| Crystal | Space group | System | Functional | Remark | Surface energy per unit area [J m-2] |
|---|---|---|---|---|---|
| rhombohedral Ga4HgP4Se | R3m | (11-20)-oriented surface, d_slab = 7.8 Å | r2SCAN meta-GGA | - | 0.7 |
| orthorhombic Sn2IrEu | Cmcm | (001)-oriented surface, d_slab = 15.0 Å | HSE06 hybrid DFT | doubtful: it includes the strain energy of another functional's geometry | 1.0 |
| rhombohedral ordered Cs0.2Rb0.8I | R-3m | (11-20)-oriented surface, d_slab = 7.8 Å | PET-OMat-S (machine-learned potential) | - | 0.1 |
| monoclinic NiRu4Si5 | C2/m | (100)-oriented surface, d_slab = 11.7 Å | HISS | doubtful: it includes the strain energy of another functional's geometry | 1.7 |
| monoclinic Sn2PtLa2 | C2/m | (010)-oriented surface, d_slab = 9.3 Å | r2SCAN meta-GGA | - | 1.2 |
| monoclinic Zn2MgSe2Te | Cm | (010)-oriented surface, d_slab = 4.2 Å | MACE-MPA-0 (machine-learned potential) | - | 0.2 |
| C40 TaGe2 | - | (11-20)-oriented surface, d_slab = 4.1 Å | DFT (PBEsol) | - | 1.6 |
| trigonal In2CuNi2 | P-3m1 | (10-10)-oriented surface, d_slab = 10.7 Å | DFT-LDA | doubtful: it includes the strain energy of another functional's geometry | 1.8 |
| Ca2AuGe2 | C2/m | (010) surface, 8.9 Å film | DFT (PBEsol) | - | 1.1 |
| Heusler InCu2Nd | - | (110)-oriented surface, d_slab = 4.7 Å | PBEsol+SOC | - | 1.0 |
| trigonal Co2RhMo | P3m1 | (11-20)-oriented surface, d_slab = 5.3 Å | SOGGA | doubtful: it includes the strain energy of another functional's geometry | 2.8 |
| tetragonal TiSr2O3F2 | P4/nmm | (100)-oriented surface, d_slab = 5.6 Å | DFT (PBEsol) | - | 0.8 |
| orthorhombic IrSrO3 | - | (001)-oriented surface, d_slab = 11.0 Å | DFT-LDA | doubtful: it includes the strain energy of another functional's geometry | 1.6 |
| monoclinic Ga4InAs4Sb | Cm | (010)-oriented surface, d_slab = 8.2 Å | DFT-LDA | doubtful: it includes the strain energy of another functional's geometry | 0.7 |
| Cd3Zn2SSe4 | R3m | (11-20) surface, 6.2 Å film | optPBE-vdW | doubtful: it includes the strain energy of another functional's geometry | 0.4 |
| SrCuZn3 | Cmcm | (100) surface, 12.0 Å film | DFT (PBEsol) | - | 0.9 |
| Ni3Si4 | C2/m | (010) surface, 5.4 Å film | PET-OMat-S (machine-learned potential) | - | 1.6 |
| L10 PtV | - | (110)-oriented surface, d_slab = 9.4 Å | r2SCAN+SOC | - | 2.9 |
| tetragonal CuNi2Zr | I4/mmm | (100)-oriented surface, d_slab = 7.6 Å | HSE06 hybrid DFT | doubtful: it includes the strain energy of another functional's geometry | 2.1 |
| VW3 | Fm-3m | (110) surface, 6.6 Å film | r2SCAN meta-GGA | - | 3.5 |
| hexagonal Hf2As | P-62m | (10-10)-oriented surface, d_slab = 18.7 Å | HSE06 hybrid DFT | doubtful: it includes the strain energy of another functional's geometry | 1.4 |
| tetragonal PtW4Ta5 | P4/mmm | (110)-oriented surface, d_slab = 4.6 Å | EAM (force field) | - | 2.1 |
| trigonal Ag2CaS2 | P-3m1 | (11-20)-oriented surface, d_slab = 8.3 Å | r2SCAN meta-GGA | - | 0.7 |
| CrB-type YGe | - | (100)-oriented surface, d_slab = 8.5 Å | r2SCAN meta-GGA | - | 1.6 |